DFT results

* Rb$_{4}$Te$_{3}$Se in Pm, +3% (001) biaxial strain: r2SCAN direction-averaged hole mass m$_{h}$ (harmonic mean) 0.718 m_0, total energy per atom referenced to zero strain 4.905 meV/atom, average in-plane stress (σ$_{xx}$ + σ$_{yy}$)/2 (tensile > 0) 0.634 GPa
* CH7F5N6O2S in P-1, at 3 GPa: rVV10 (remark: doubtful) direction-averaged hole mass m$_{h}$ (harmonic mean) 8.177 m_0
* Bi6O8S in R-3: PBEsol (remark: doubtful) direction-averaged hole mass m$_{h}$ (harmonic mean) 1.628 m_0
* gamma-WO$_{3}$, +3% [010]/[001] shear strain: HSE06 direction-averaged hole mass m$_{h}$ (harmonic mean) 1.616 m_0, total energy per atom referenced to zero strain 2.635 meV/atom, τ 1.970 GPa
* aluminum vanadium oxide AlVO$_{4}$ in I4$_{1}$/amd: PBEsol direction-averaged hole mass m$_{h}$ (harmonic mean) 1.398 m_0, G$_{VRH}$ 50.61 GPa, Young's modulus (Voigt–Reuss–Hill average) 139.8 GPa, median energy of optical transitions 5.639 eV, ν$_{H}$ 0.381
* LaSeBr in Pnma: r2SCAN direction-averaged hole mass m$_{h}$ (harmonic mean) 0.639 m_0
* sodium aluminum hydride Na$_{2}$AlH$_{5}$ in P4/mmm, +3.6% equibiaxial strain in (110), other strain components zero: AM05 direction-averaged hole mass m$_{h}$ (harmonic mean) 0.988 m_0, total energy per atom referenced to zero strain 6.143 meV/atom, average in-plane stress (σ$_{xx}$ + σ$_{yy}$)/2 (tensile > 0) 2.026 GPa
* C$_{3}$H$_{8}$ClNO$_{4}$ in P2$_{1}$/c, at 1 GPa: LDA (remark: doubtful) direction-averaged hole mass m$_{h}$ (harmonic mean) 6.409 m_0